Computed values

near-interfacial V_O with a neighboring 2 O → 2 N substitution in the a-SiO2/a-InGaZnO4 stack (model 2), 3.2 Å into the a-InGaZnO4 from interface 1; HISS (remark: one site in one model; one charge is only metastable; involves a charge at which two N have bonded as N2 or its anion; the defect moves or rebonds away from this site; a nearby site is lower; a lower state of another sort isn't counted; includes a wider rearrangement of the stack; an unsure charge correction; the same calculation in HSE06 missed its lab check); thermodynamic charge-state transition energy (+6/+5) measured from the valence band top of amorphous InGaZnO4: 4.58 eV